r2SCAN+SOC gives Cu2CdSiS4 (#5) (remark: doubtful: it includes the strain energy of another functional's geometry) an energy relative to the I-42m order of 20.01 meV/atom.
HSE12s predicts that In4AsSb3 (Pc) (remark: doubtful: it includes the strain energy of another functional's geometry) has an energy relative to the I-42m order of 2.540 meV/atom.
HSE predicts that In2AlSe4 (#112) (remark: doubtful: it includes the strain energy of another functional's geometry) has an energy relative to the I-42m order of 30.63 meV/atom.
PET-OMat-S (machine-learned potential) predicts that ordered Cd0.75Hg0.25Te (#38) has an energy relative to the I-42m order of -0.604 meV/atom.
r²SCAN predicts that Ag2CdSiTe4 (#5) has an energy relative to the I-42m order of -6.868 meV/atom.
MACE-MPA-0 (machine-learned potential) predicts that Cu2ZnGeTe4 (C2) has an energy relative to the I-42m order of 1.499 meV/atom.
r²SCAN predicts that ordered Mg0.25Hg0.75Se (#7) has an energy relative to the I-42m order of -0.993 meV/atom.
SevenNet-0 (machine-learned potential) gives BeCu2SiSe4 (#25) an energy relative to the I-42m order of 18.93 meV/atom.
LDA gives HfZr2Pt4Bi4 (#40) (remark: doubtful: it includes the strain energy of another functional's geometry) an energy relative to the I-42m order of 5.855 meV/atom.
HSE gives Li2HgBr4 (I-4) an energy relative to the I-42m order of 0.451 meV/atom.
r²SCAN predicts that SnHg3S4 (Pmm2) (remark: doubtful: it includes the strain energy of another functional's geometry) has an energy relative to the I-42m order of 2.421 meV/atom.
LDA predicts that MgAgZn2Se4 (#5) (remark: doubtful: it includes the strain energy of another functional's geometry) has an energy relative to the I-42m order of -1.738 meV/atom.
MACE-MPA-0 (machine-learned potential) gives Ag3BiSe4 (#25) an energy relative to the I-42m order of 25.03 meV/atom.
r²SCAN predicts that NaMg2InSe4 (#40) has an energy relative to the I-42m order of 21.77 meV/atom.
SCAN+rVV10 predicts that Li2HgSiSe4 (Ama2) (remark: doubtful: it includes the strain energy of another functional's geometry) has an energy relative to the I-42m order of 6.135 meV/atom.
r²SCAN predicts that Cu2ZnSnS4 (#5) has an energy relative to the I-42m order of -2.781 meV/atom.
LDA gives Rb2ZnGeSe4 (#132) (remark: doubtful: it includes the strain energy of another functional's geometry) an energy relative to the I-42m order of 105.9 meV/atom.
GGA-PBEsol gives Mg2CuGaSe4 (#39) an energy relative to the I-42m order of 6.903 meV/atom and a hole mass (harmonic mean over directions) of 0.376 m_e.
GGA-PBEsol gives MgIn2SnAs4 (C2) an energy relative to the I-42m order of 4.703 meV/atom.
PBEsol0 gives Cu2MgCl4 (#5) (remark: doubtful: it includes the strain energy of another functional's geometry) an energy relative to the I-42m order of -0.255 meV/atom.
HSE gives Mg2SnSiN4 (#82) an energy relative to the I-42m order of -26.65 meV/atom.
MS1 gives Cu2InGaTe4 (#38) (remark: doubtful: it includes the strain energy of another functional's geometry) an energy relative to the I-42m order of 8.107 meV/atom.
PET-MAD-S 1.6 (machine-learned potential) gives Cu2ZnSiTe4 (#40) an energy relative to the I-42m order of 5.277 meV/atom.
CHGNet 0.3.0 (machine-learned potential) predicts that Cu2GaMnSe4 (C2) has an energy relative to the I-42m order of 0.208 meV/atom.